When Cs16Ag7Nd8CuBr48 in No. 225 is calculated with HSEsol (remark: 4f levels left out), the calculated band gap is 4.0 eV.
When ZnSiF6 in No. 148 is calculated with DD-r²SCANH with spin-orbit coupling, the calculated band gap is 12.7 eV.
We ran r²SCAN+rVV10 on Ag2HgSiTe3Se in No. 1 and found that its calculated band gap is 0.7 eV.
When BiWSbO6 in No. 5 is calculated with DFT-HSE06, the calculated band gap is 2.3 eV.
We ran r²SCANh on Y17Ir6AsO36 in No. 1 and found that its calculated band gap is 3.2 eV.
We ran DFT-r2SCAN on In6Al7 in No. 166 and found that its calculated band gap is 0.0 eV.
When CrFe15P64 in No. 5 is calculated with DFT-HSE06, the calculated band gap is 0.8 eV.
We ran DFT-r2SCAN on LiGaGe2Se6 in No. 9 and found that its calculated band gap is 1.8 eV. In the lab, LiGaGe2Se6 (Fdd2) shows a band gap of 2.64 eV.